Simulation summary

thermal ALD of W on W(110) from WOF4, then NH3, doses: 10 Pa for 2 s then 100 Pa for 10 s, with 5 s purges by a mean-field microkinetic model on optB88-vdW//rev-vdW-DF2 (worse than guessing on published processes) (remark: this model missed its lab check; saturation is unsure, as dense layers rebuild the surface; no growth of W, with solid W2N favoured; that may be false, as this functional puts deposition too far uphill; the outcome rests on a by-product's vapour pressure, which is very unsure) => net W GPC at 200 °C 0.00 atoms/nm²